DFT results

We ran PBE0-D3(BJ)//ωB97X-D3(BJ) on the vapor-phase conversion of SiCl2(CH2CH3)2 and Zn(C2H5)2 into SiCl(CH2CH3)3 and Zn(C2H5)Cl by exchange of ligands (remark: not checked against measurements) and found that its ΔH‡(298 K) relative to separated reactants on the singlet surface is 106.9 kJ mol⁻¹. We ran detailed balance with unit sticking on optB88-vdW//rev-vdW-DF2 on BH2Cl adsorbed on the Rh (100) facet (remark: the same calculation in rev-vdW-DF2 missed its lab check on binding energies; some starts fell apart, so it may be short-lived) and found that its desorption rate constant at 200 °C, log10(k/s⁻¹) is -5.0, its desorption rate constant at 300 °C, log10(k/s⁻¹) is -1.2 and its desorption rate constant at 400 °C, log10(k/s⁻¹) is 1.4. When Y on Al's site next to Y on Al's site in α-Al2O3 in R-3c (charge +2, spin 1, about C1 symmetry, nucleus: Al with 6 O at 1.83 to 1.98 Å, 1.87 Å from the atom with the most spin) is calculated with DD-PBE0 on HSE06 geometries (remark: the isotropic part lacks core polarization), the a_iso(²⁷Al) is -10.0 MHz and the ²⁷Al dipolar hyperfine coupling b (A∥ = a_iso + 2b) is 0.47 MHz. We ran optB86b-vdW on r2SCAN geometries on substitutional Y on the Ti site in hexagonal Ti5Si3 in P63/mcm (the lowest of the inequivalent sites) (remark: not checked against measurements) and found that its heat of solution of yttrium (references: bulk Y and bulk Ti) is 0.74 eV.